{"compound": "Cr₃Zn₂N", "space_group": "P4₁32, #213", "method": "r²SCAN with spin–orbit coupling", "Cr orbital moment for magnetization along the a axis [Bohr magnetons]": -0.013, "Cr orbital magnetic moment (spin quantization axis along b) [Bohr magnetons]": -0.013}
{"compound": "BaBi2B4O10", "space_group": "P21/c", "system": "La on Ba's site, in the growth that favours it most", "method": "r²SCAN with HSE06 band edges", "remark": "further charges may be stable", "formation energy in the +1 charge state with the Fermi level at the valence band maximum [eV]": -1.95}
{"compound": "R-3m Bi₂Te₃(0001)/P6₃mc PbI₂(0001) [4H polytype] interface", "method": "r²SCAN+rVV10 with HSE06 band edges", "valence-band edge of the film above that of the substrate [eV]": 1.06, "conduction-band edge of the film above that of the substrate [eV]": -0.90}
{"compound": "Ba3LaO4", "space_group": "Pmn21", "method": "HSE", "theoretical minimum direct band gap [eV]": 0.70}